First-principles data

r2SCAN + spin-orbit coupling predicts that holes in Ag2Ga2TeSe3 (space group C2) (remark: The undoped crystal's own electrons and holes change the coefficient by 10 μV/K or more up to 10¹⁸ per cm³ at 900 K, and the second set's often at heavier doping and lower temperature too. Those values hang on the gap, and on giving electrons and holes the same relaxation time. r2SCAN usually makes a gap too narrow. HSE06 gives these bands a gap of 1.29 eV) has a thermoelectric power at 600 K and a carrier density of 1e+18 cm⁻³ of 572 μV K⁻¹, a thermoelectric power at 600 K and a carrier density of 1e+19 cm⁻³ of 379 μV K⁻¹, a thermoelectric power at 600 K and a carrier density of 1e+20 cm⁻³ of 213 μV K⁻¹ and a thermoelectric power at 600 K and a carrier density of 1e+21 cm⁻³ of 98 μV K⁻¹.
HSE06 + spin-orbit coupling gives holes in the valence band of cubic F$_6$O$_4$PbZr$_3$ (space group #225) a thermoelectric power at 600 K and a carrier density of 1e+18 cm⁻³ of 552 μV K⁻¹, a thermoelectric power at 600 K and a carrier density of 1e+19 cm⁻³ of 355 μV K⁻¹, a thermoelectric power at 600 K and a carrier density of 1e+20 cm⁻³ of 169 μV K⁻¹ and a thermoelectric power at 600 K and a carrier density of 1e+21 cm⁻³ of 50 μV K⁻¹.